Computed values

Task: estimate the PBEsol (partly with r²SCAN force constants) + T-matrix and Boltzmann transport result for Mg on C's site in 4H-SiC (P63mc) (4H polytype, quasi-cubic (k) C site, neutral, Mg relaxed off the site, like an interstitial beside a vacancy, 1e20 defects/cm³, averaged over directions) (remark: the same calculation in r2SCAN missed its lab check; from a small supercell, whose images affect the defect strongly).
Answer: lattice thermal conductivity at 300 K with defect scattering from the mass difference only 386 W m⁻¹ K⁻¹ and LTC at 300 K with the defect modelled solely by changes in interatomic force constants 148 W m⁻¹ K⁻¹